DFT results

* Nb8O (Fmmm), (111) surface: r2SCAN surface energy 2.38 J/m2